Calculated properties

Crystal; Case; Method; Remark; Br 3d5/2 BE (vs. E_F, one-point calibration to experiment) [eV]
Cu(111) (clean surface); "Br atom (bonded to Ti, and to Cu of the surface; one of 2 alike) of intact adsorbed TiBr4, coverage 1.14 per nm²"; RPBE ΔSCF on r2SCAN+rVV10 geometries; its lab check passed, but had no case like this; 68.94